Computed values

* gas-phase reaction RuCl2(OH)⁻ → RuCl(OH) + Cl⁻: ωB97M-V//ωB97X-D3(BJ) (remark: not checked against measurements) D(0 K) 2.10 eV
* gas-phase reaction SnF(OH)⁻ → SnF⁻ + OH: ωB97M-V//ωB97X-D3(BJ) (remark: not checked against measurements) D(0 K) 3.81 eV
* loss of NCO⁺ from gaseous WF5(NCO)⁺ to leave neutral WF5: ωB97M-V//ωB97X-D3(BJ) (remark: not checked against measurements) D(0 K) 3.97 eV
* gas-phase dissociation Ti(OEt)4⁺ → Ti(OEt)3 + OEt⁺ (rearranged): ωB97M-V//ωB97X-D3(BJ) (remark: not checked against measurements) D(0 K) 1.54 eV
* gas-phase dissociation SiMeEt⁻ → SiEt + CH3⁻: ωB97M-V//ωB97X-D3(BJ) (remark: not checked against measurements) D(0 K) 3.56 eV
* gas-phase dissociation InH2(SiMe3)⁻ → InH(SiMe3)⁻ + H: ωB97M-V//ωB97X-D3(BJ) (remark: not checked against measurements) D(0 K) 2.28 eV
* SnHI3⁻(g) → SnI3⁻(g) + H(g): ωB97M-V//ωB97X-D3(BJ) (remark: not checked against measurements) D(0 K) 1.04 eV
* Lu⁺ + S dissociation channel of isolated LuS⁺: ωB97M-V//ωB97X-D3(BJ) (remark: not checked against measurements) D(0 K) 3.39 eV
* gas-phase dissociation SiCl3(NEtMe)⁺ → SiCl2(NEtMe)⁺ + Cl: ωB97M-V//ωB97X-D3(BJ) (remark: not checked against measurements) D(0 K) 2.85 eV
* gas-phase dissociation Ir(acac)(chd)⁺ → Ir(chd) + acac⁺ (rearranged), acac: acetylacetonato, chd: 1,3-cyclohexadiene: ωB97M-V//ωB97X-D3(BJ) (remark: not checked against measurements) D(0 K) 6.71 eV
* gas-phase dissociation InCl2(StBu)⁺ → InCl2⁺ + StBu: ωB97M-V//ωB97X-D3(BJ) (remark: not checked against measurements) D(0 K) 2.10 eV
* gas-phase dissociation BCl(OH2)⁻ → B(OH2)⁻ (as loosely held pieces) + Cl: ωB97M-V//ωB97X-D3(BJ) (remark: not checked against measurements; the ion is at best metastable) D(0 K) -0.25 eV
* gas-phase dissociation ScCl2(NHMe)⁺ → ScCl(NHMe)⁺ + Cl: ωB97M-V//ωB97X-D3(BJ) (remark: not checked against measurements) D(0 K) 2.84 eV
* dissociation of C2F5CH2OH⁺ into C2F5⁺ and CH2OH in the gas phase, parent molecule: 2,2,3,3,3-pentafluoro-1-propanol: ωB97M-V//ωB97X-D3(BJ) (remark: not checked against measurements) D(0 K) 2.27 eV
* gas-phase dissociation AlH(NHMe)⁻ → AlH⁻ + NHMe: ωB97M-V//ωB97X-D3(BJ) (remark: not checked against measurements) D(0 K) 3.61 eV
* gas-phase reaction SiHFCl⁻ → SiFCl + H⁻: ωB97M-V//ωB97X-D3(BJ) (remark: not checked against measurements) D(0 K) 3.10 eV